formula & case & method & remark & harm. freq. [cm-1] \\
\hline
α-cristobalite SiO2(101) with 4.9 single silanols per nm² & band of the skeletal bend at C bonded to three C and O (mixed with the skeletal bend at Hf bonded to two Cl and three O; rock of CH3 bonded to C; one mode per cell) at the reacting site after the step O-HfCl3* + tBuOH → O-HfCl2(OtBu)* + HCl (earlier: HfCl4 binds at O-H and loses Cl as HCl), 1.6 nm² cell & rev-vdW-DF2 & such values missed their lab check in r2SCAN+rVV10; the product may have lower forms & 466 \\